Calculated properties

Crystal  Space group  Method  Hf–S nearest-neighbor distance [Å]
HfS2  R-3m  r2SCAN+rVV10  2.54